First-principles data

When the recoil ejection of AlO from the surface of (110) surface of aluminum, initially bare, with 2.2 oxygen atoms added per square nanometer (AlO with its shared ligands kicked outward normal to the surface, its Al bonded to 6 surface Al and 1 surface O atoms, its O atoms making 2 bonds to surface Al, Al 1.29 Å under the uppermost atom, 0.90 nm², 0 K) is calculated with r2SCAN meta-GGA (remark: this method missed its lab check on differences between elements' cohesive energies), the energy required to fully detach neutral AlO without re-optimisation of either fragment is 7.34 eV. When the recoil ejection of NH3 from the surface of NH2/NH-covered β-Si3N4(0001) (6.0/6.0 per nm²) after addition of HF at 1.3 per nm² (non-covalently held NH3, kicked as one body along the outward surface normal, N depth 0.64 Å from the topmost atom, 1.50 nm² cell, 0 K) is calculated with r2SCAN meta-GGA (remark: not checked against measurements), the energy required to fully detach neutral NH3 without re-optimisation of either fragment is 0.43 eV.